Compound	Symmetry	System	Method	Remark	Result
zinc-blende InAs	F-43m	Ti on In's site, charge +1, no free-carrier scattering, 1e20 defects/cm³	HSE06 (partly with r2SCAN force constants) + T-matrix and Boltzmann transport	the same calculation in r2SCAN missed its lab check on dopants that give free carriers; the defect's scattering is probably a little low	reduction of the lattice thermal conductivity at 300 K 36 %; added thermal resistivity at 300 K 21 m K/kW
rutile GeO2	P42/mnm	vacancy on Ge's site, charge -4, no free-carrier scattering, 1e20 defects/cm³, averaged over directions	PBEsol (partly with r2SCAN force constants) + T-matrix and Boltzmann transport	the same calculation in r2SCAN missed its lab check on dopants that give free carriers; the defect's scattering is probably a little low; the change in the bonds probably reaches beyond the atoms calculated; a lower structure may have been missed; this charge state may not be the stable one	reduction of the lattice thermal conductivity at 300 K 36 %; added thermal resistivity at 300 K 13 m K/kW
wurtzite BeO	No. 186	Mg on the Be site, neutral defects, 1 × 10²⁰ cm⁻³, directionally averaged	HSE06 (partly with r2SCAN force constants) + T-matrix and Boltzmann transport	the same calculation in r2SCAN missed its lab check	reduction of the lattice thermal conductivity at 300 K 45 %; added thermal resistivity at 300 K 2.1 m K/kW
4H-SiC	P63mc	Cu on C's site, 4H polytype, quasi-cubic (k) C site, neutral, 3 unpaired electrons, 1e20 defects/cm³, averaged over directions	r2SCAN + T-matrix and Boltzmann transport	this method missed its lab check; leaves out scattering by the defect's spin or reorientation	reduction of the lattice thermal conductivity at 300 K 60 %; added thermal resistivity at 300 K 3.5 m K/kW
beta-Si3N4	P63/m	Mg on Si's site, neutral, 2 unpaired electrons, 1e20 defects/cm³, averaged over directions	HSE06 (partly with r2SCAN force constants) + T-matrix and Boltzmann transport	the same calculation in r2SCAN missed its lab check; leaves out scattering by the defect's spin or reorientation; this method makes the pure crystal's conductivity far too high; a defect's relative effect may be much too large; the force constants are rough	reduction of the lattice thermal conductivity at 300 K 65 %
wurtzite ZnO	No. 186	Bi on the Zn site, direction-averaged, q = +1, n_def = 1e20 cm⁻³, carrier-phonon scattering not included	r2SCAN + T-matrix and Boltzmann transport	this method missed its lab check on dopants that give free carriers; the defect's scattering is probably a little low	reduction of the lattice thermal conductivity at 300 K 51 %; added thermal resistivity at 300 K 22 m K/kW
monoclinic HfO2	No. 14	P on the Hf site, orientationally averaged, 1×10²⁰ cm⁻³ defects in the +1 charge state, P displaced from the lattice site on relaxation, without phonon–carrier scattering	HSE06 (partly with r2SCAN force constants) + T-matrix and Boltzmann transport	the same calculation in r2SCAN missed its lab check on dopants that give free carriers; the defect's scattering is probably a little low; the host's anharmonic force constants fit less well than usual	reduction of the lattice thermal conductivity at 300 K 33 %; added thermal resistivity at 300 K 38 m K/kW
diamond (C)	-	substitutional Mo, net charge -1, 1 unpaired e⁻, 1E20 defects/cc, free-carrier scattering omitted	r2SCAN + T-matrix and Boltzmann transport	this method missed its lab check on dopants that give free carriers; leaves out scattering by the defect's spin or reorientation; rough, as its electronic state depends on the k-points; the force constants are rough	reduction of the lattice thermal conductivity at 300 K 80 %; added thermal resistivity at 300 K 1.8 m K/kW
wurtzite AlN	P63mc	As on Al's site, neutral, 1e20 defects/cm³, averaged over directions	r2SCAN + T-matrix and Boltzmann transport	this method missed its lab check	reduction of the lattice thermal conductivity at 300 K 66 %; added thermal resistivity at 300 K 5.5 m K/kW
GaInZnO4	No. 160	Hf on the Zn site, ordered host, defect charge +2, defect density 1E20/cm³, carrier scattering of phonons omitted, direction-averaged	r2SCAN + T-matrix and Boltzmann transport	this method missed its lab check on dopants that give free carriers; the defect's scattering is probably a little low; the real, disordered material conducts heat much less well; probably a little high, from the phonon mesh	reduction of the lattice thermal conductivity at 300 K 21 %; added thermal resistivity at 300 K 11 m K/kW
alpha-Al2O3	R-3c	Fe on Al's site, charge +2, 3 unpaired electrons, no free-carrier scattering, 1e20 defects/cm³, averaged over directions	HSE06 (partly with r2SCAN force constants) + T-matrix and Boltzmann transport	the same calculation in r2SCAN missed its lab check on dopants that give free carriers; the defect's scattering is probably a little low; leaves out scattering by the defect's spin or reorientation	reduction of the lattice thermal conductivity at 300 K 14 %; added thermal resistivity at 300 K 4.5 m K/kW
zinc-blende AlAs	F-43m	In on Al's site, neutral, 1e20 defects/cm³	r2SCAN + T-matrix and Boltzmann transport	this method missed its lab check	reduction of the lattice thermal conductivity at 300 K 61 %; added thermal resistivity at 300 K 15 m K/kW
bixbyite In2O3	Ia-3	Zn on In's site, C2-symmetric In site, charge -1, no free-carrier scattering, 1e20 defects/cm³	r2SCAN + T-matrix and Boltzmann transport	this method missed its lab check on dopants that give free carriers; the defect's scattering is probably a little low	reduction of the lattice thermal conductivity at 300 K 4.3 %; added thermal resistivity at 300 K 3.4 m K/kW
diamond cubic Si	-	substitutional Hf, 1 x 10^20 uncharged defects per cm³, hafnium relaxed away from the ideal site	HSE06 (partly with r2SCAN force constants) + T-matrix and Boltzmann transport	the same calculation in r2SCAN missed its lab check; from a small supercell, whose images affect the defect strongly	reduction of the lattice thermal conductivity at 300 K 75 %; added thermal resistivity at 300 K 17 m K/kW
cubic GaAs	-	Nb on the Ga site, 1×10^20 uncharged defects per cm³, each with 2 unpaired electrons	PBEsol (partly with r2SCAN force constants) + T-matrix and Boltzmann transport	the same calculation in r2SCAN missed its lab check; leaves out scattering by the defect's spin or reorientation; from a small supercell, whose images affect the defect strongly	reduction of the lattice thermal conductivity at 300 K 30 %; added thermal resistivity at 300 K 12 m K/kW
c-BN	-	Be on the B site, net charge -1 per defect, number density 1 x 10^20/cm^3, scattering by free charge carriers excluded	PBEsol (partly with r2SCAN force constants) + T-matrix and Boltzmann transport	the same calculation in r2SCAN missed its lab check on dopants that give free carriers; the defect's scattering is probably a little low	reduction of the lattice thermal conductivity at 300 K 14 %; added thermal resistivity at 300 K 0.19 m K/kW
zinc-blende GaP	No. 216	F in an interstitial position, net charge -1 per defect, number density 1 x 10^20/cm^3, scattering by free charge carriers excluded	HSE06 (partly with r2SCAN force constants) + T-matrix and Boltzmann transport	the same calculation in r2SCAN missed its lab check on dopants that give free carriers; the defect's scattering is probably a little low	reduction of the lattice thermal conductivity at 300 K 56 %; added thermal resistivity at 300 K 11 m K/kW
zinc-blende AlP	-	Zn on the Al site, net charge -1 per defect, number density 1 x 10^20/cm^3, scattering by free charge carriers excluded	HSE06 (partly with r2SCAN force constants) + T-matrix and Boltzmann transport	the same calculation in r2SCAN missed its lab check on dopants that give free carriers; the defect's scattering is probably a little low	reduction of the lattice thermal conductivity at 300 K 47 %; added thermal resistivity at 300 K 8.4 m K/kW
MgO	Fm-3m	As on O's site, charge +1, 2 unpaired electrons, no free-carrier scattering, 1e20 defects/cm³	PBEsol (partly with r2SCAN force constants) + T-matrix and Boltzmann transport	the same calculation in r2SCAN missed its lab check on dopants that give free carriers; the defect's scattering is probably a little low; leaves out scattering by the defect's spin or reorientation	reduction of the lattice thermal conductivity at 300 K 38 %; added thermal resistivity at 300 K 11 m K/kW
zinc-blende GeSi	F-43m	V on Si's site, ordered model, charge -1, 2 unpaired electrons, no free-carrier scattering, 1e20 defects/cm³	HSE06 (partly with r2SCAN force constants) + T-matrix and Boltzmann transport	the same calculation in r2SCAN missed its lab check on dopants that give free carriers; leaves out scattering by the defect's spin or reorientation; from a small supercell, whose images affect the defect strongly; the real, disordered material conducts heat much less well	reduction of the lattice thermal conductivity at 300 K 62 %; added thermal resistivity at 300 K 12 m K/kW
baddeleyite (ZrO2)	-	vacancy on the Zr sublattice, direction-averaged, q = -4, n_def = 1e20 cm⁻³, carrier-phonon scattering not included	PBEsol (partly with r2SCAN force constants) + T-matrix and Boltzmann transport	the same calculation in r2SCAN missed its lab check on dopants that give free carriers; the defect's scattering is probably a little low; the change in the bonds probably reaches beyond the atoms calculated; the host's anharmonic force constants fit less well than usual; a lower structure may have been missed; this charge state may not be the stable one	reduction of the lattice thermal conductivity at 300 K 35 %; added thermal resistivity at 300 K 49 m K/kW
cubic BAs	-	Mo on the B site, defect charge +1, spin moment 2 μ_B, concentration 1·10²⁰ cm⁻³, neglecting scattering by free electrons and holes	r2SCAN + T-matrix and Boltzmann transport	this method missed its lab check on dopants that give free carriers; leaves out scattering by the defect's spin or reorientation	reduction of the lattice thermal conductivity at 300 K 92 %; added thermal resistivity at 300 K 7.9 m K/kW
alpha-GaN	-	Mn on the Ga site, neutral defect with 4 unpaired electrons, concentration 1 × 10²⁰ cm⁻³, directionally averaged	r2SCAN + T-matrix and Boltzmann transport	this method missed its lab check; leaves out scattering by the defect's spin or reorientation	reduction of the lattice thermal conductivity at 300 K 47 %; added thermal resistivity at 300 K 3.7 m K/kW
zinc-blende InP	F-43m	vacancy on P's site, charge +3, no free-carrier scattering, 1e20 defects/cm³	r2SCAN + T-matrix and Boltzmann transport	this method missed its lab check on dopants that give free carriers; the defect's scattering is probably a little low; a lower structure may have been missed; this charge state may not be the stable one	reduction of the lattice thermal conductivity at 300 K 76 %; added thermal resistivity at 300 K 48 m K/kW